PET-OMat-S (machine-learned potential) predicts that PbSn₅Te₆ [No. 12] has a minimum optical phonon frequency ω_min at the Γ point (imaginary modes negative) of -31.68 cm^-1.
HISS+SOC gives a (101̄1)-oriented Hf₂CN₄ surface [No. 164] (8.5 Å thick film) a calculated band gap of 4.5 eV.
rev-vdW-DF2 predicts that Hf₄ZrS₈Te₂ [No. 156] has a near-Fermi-level density of states (DOS, window half-width ≈ 0.4 eV) of 0.233 states/eV per atom.
r²SCAN gives a neutral W-on-Al antisite (next to 6 Al and 6 Ti) in Ti3WAl2C2 [P3m1] (32-atom cell) a near-Fermi-level density of states (DOS, window half-width ≈ 0.4 eV) of 0.459 states/eV per atom.